Simulation summary

Crystal; Symmetry; System; Method; Remark; Result
gallium(III) phosphide; -; antisite phosphorus on the gallium sublattice, spin magnetic moments of 1 and 0 μB in charge states +1 and 0, respectively; DD-r²SCAN; "one vibration describes it poorly; such values missed their lab check"; "effective phonon energy ħΩ in charge state +1, along the +1/0 configuration coordinate 25 meV; Huang–Rhys factor in charge state 0, starting from the geometry of charge state +1 13; effective phonon energy ħΩ in charge state 0, along the +1/0 configuration coordinate 25 meV"
silicon; -; complex formed by boron on a lattice site and gallium on a lattice site, spin magnetic moments of 1 and 0 μB in charge states -1 and -2, respectively; DD-r²SCAN; "the pair isn't bound at some charges; such values missed their lab check"; "effective phonon energy ħΩ in charge state -1, along the -1/-2 configuration coordinate 23 meV; energy released on relaxing charge state -2 from the equilibrium geometry of charge state -1 to its own 0.19 eV; Huang–Rhys factor in charge state -2, starting from the geometry of charge state -1 5.6; effective phonon energy ħΩ in charge state -2, along the -1/-2 configuration coordinate 34 meV; photoluminescence linewidth at 0 K for recombination of a conduction-band electron with the defect in charge state -1 0.19 eV"
beta-Si3N4; P63/m; B on Si's site next to C on Si's site, net spin 2 μB at charge +1 and 1 μB at charge 0, in a metastable form at charge 0; DFT-r2SCAN; such values missed their lab check; "effective phonon energy ħΩ in charge state +1, along the +1/0 configuration coordinate 54 meV; energy released on relaxing charge state 0 from the equilibrium geometry of charge state +1 to its own 0.92 eV; Huang–Rhys factor in charge state 0, starting from the geometry of charge state +1 14; effective phonon energy ħΩ in charge state 0, along the +1/0 configuration coordinate 59 meV; photoluminescence linewidth at 0 K for recombination of a conduction-band electron with the defect in charge state +1 0.63 eV"
tetragonal SrTiO3; I4/mcm; Mg on Ti's site, net spin 1 μB at charge -1 and 0 μB at charge -2; DD-r²SCAN; "one charge is never the lowest (negative U); depends on the cell's size; may include a distortion of the host itself; such values missed their lab check"; "effective phonon energy ħΩ in charge state -1, along the -1/-2 configuration coordinate 30 meV; energy released on relaxing charge state -2 from the equilibrium geometry of charge state -1 to its own 1.32 eV; Huang–Rhys factor in charge state -2, starting from the geometry of charge state -1 34; effective phonon energy ħΩ in charge state -2, along the -1/-2 configuration coordinate 33 meV; photoluminescence linewidth at 0 K for recombination of a conduction-band electron with the defect in charge state -1 0.57 eV"